DFT results

Task: estimate the r²SCAN result for triclinic Be₂GeSi₇O₁₈ in P1, no. 1.
Answer: volume 11.9 Å³ per atom

Task: estimate the r²SCAN result for orthorhombic FeMn in Pmma, no. 51.
Answer: volume 13.4 Å³ per atom

Task: estimate the r²SCAN+U result for orthorhombic VFeSi₂O₆ in Pna2₁, no. 33.
Answer: energy above competing phases 39 meV/atom

Task: estimate the r²SCAN+rVV10 result for hexagonal W₂InN₃ in P6̄m2, no. 187.
Answer: density 12.27 g/cm³, energy above competing phases 1 meV/atom, cohesive energy 6.15 eV/atom and states at Fermi level 0.23 per eV per atom

Q: What does r²SCAN+rVV10 give for tetragonal Al₃RbSb₂Te₂ in I4̄m2, no. 119?
A: The magnetic moment is 0.00 μB per atom.

Task: estimate the r²SCAN result for tetragonal Zn₄TeSeS₂ in I4̄, no. 82.
Answer: volume 22.4 Å³ per atom

Task: estimate the r²SCAN result for NaY2Al3Hf2O12 in I41/acd.
Answer: volume 12.0 Å³ per atom

Task: estimate the HSE06 result for tetragonal RuCu₂SiSe₄ in I4̄2m, no. 121.
Answer: calculated band gap 0.97 eV

Task: estimate the r²SCAN+U result for orthorhombic barium indium oxide in Pnma, no. 62.
Answer: density 6.32 g/cm³ and energy above competing phases 2 meV/atom

Task: estimate the r²SCAN result for monoclinic K₄BaOC₂N₄ (010) in C2/m, no. 12.
Answer: ionization energy 3.58 eV

Task: estimate the G0W0 with the Bethe-Salpeter equation (from r²SCAN) result for tetragonal TiThO₄ in I4₁/a, no. 88 (remark: estimated for the indirect exciton, with the direct one at 5.10 eV).
Answer: calculated optical gap by G0W0 and the Bethe-Salpeter equation 4.96 eV

Task: estimate the r²SCAN+rVV10 result for NaCuSnTe2 in Pnma.
Answer: formation energy -0.43 eV per atom